First-principles data

Formula  Symmetry  Functional  Elastic stiffness constant C33 [GPa]  Elastic stiffness constant C44 [GPa]  Polycrystalline Poisson's ratio ν (Hill average)  Longitudinal sound speed in the polycrystalline material [km/s]  Transverse sound velocity vt of the polycrystalline aggregate [km/s]  Debye temperature derived from elastic moduli [K]
Mg2LaTaO6  R-3, rhombohedral  DFT-PBEsol  265.4  73.33  0.284  6.572  3.609  512.4